Calculated properties

Q: What does DFT (r2SCAN) give for a Sn dopant on an Al site (4-fold site) in Al$_4$Ba$_7$Ge$_9$ in No. 42 (1 in 8)?
A: The a is 10.43 Å, the b is 25.86 Å, the c-axis length is 8.725 Å, the average distance from the dopant site to its 4 nearest neighbors is 2.748 Å and the relative change in mean atomic volume is 0.862 %.

Task: estimate the DFT (PBEsol) result for Cd$_2$AgLi$_3$Ge$_2$Se$_6$Te$_2$ in No. 1.
Answer: directionally averaged hole effective mass (harmonic mean) 0.332 m₀ and enthalpy of mixing ΔH$_{mix}$ from the Cm end members Li$_2$CdGeSe$_3$Te and Ag$_2$CdGeSe$_3$Te -0.989 meV per atom

Task: estimate the LDA (VWN) result for GaCuY$_2$(1 1 0) surface in No. 225 (12.3 Å film) (remark: doubtful: it includes the strain energy of another functional's geometry).
Answer: surface energy σ 1.2 J/m²

Q: What does DFT (PBEsol) give for GaAl$_5$N$_2$P$_3$As in No. 8?
A: The enthalpy of mixing ΔH$_{mix}$ from the Cm end members Ga$_6$N$_2$P$_3$As and Al$_6$N$_2$P$_3$As is 16.91 meV per atom.

Q: What does vdW-DF2 give for zinc oxide (ZnO) in No. 87 (remark: doubtful: it includes the strain energy of another functional's geometry)?
A: The formation energy from the elements is -1.6 eV atom⁻¹.
Measurements on ZnO (wurtzite, P63mc) find a formation enthalpy of -350.5 kJ/mol (298.15 K).

Task: estimate the mBEEF result for Fe$_3$MnNi$_4$ in No. 139 (remark: doubtful: it includes the strain energy of another functional's geometry).
Answer: enthalpy of mixing ΔH$_{mix}$ from the P4/mmm end members NiFe and NiMn 72.23 meV per atom

Task: estimate the DFT (PBEsol) result for ScYCS(11$\bar{2}$0) surface in No. 160 (7.1 Å film).
Answer: surface energy σ 1.7 J/m²

Task: estimate the r2SCAN+D3(BJ) result for neutral interstitial H in WTaS$_3$Se in No. 6 (24-atom cell, from the pure elements).
Answer: formation energy -0.3 eV

Task: estimate the HISS result for a freestanding sheet of 14H-lead iodide in No. 156 (1 layer).
Answer: conduction band minimum below the vacuum level 3.7 eV

Q: What does HSEsol give for the (11-20) surface of InAl3P3Sb in R3m (10.1 Å film)?
A: The calculated energy gap is 1.1 eV.

Task: estimate the HISS result for a neutral Zn vacancy (site 3 of 7) in ordered Cd$_{0.125}$Zn$_{0.875}$O in No. 156 (48-atom cell) (remark: doubtful).
Answer: calculated largest gap near E$_F$ 1.838 eV and net magnetic moment of the simulation cell (spin only) 2 μB

Q: What does hybrid DFT (HSE06) give for NiPt$_2$Mg(1 0 0) surface in No. 139 (5.9 Å film) (remark: doubtful: it includes the strain energy of another functional's geometry)?
A: The surface energy σ is 1.8 J/m².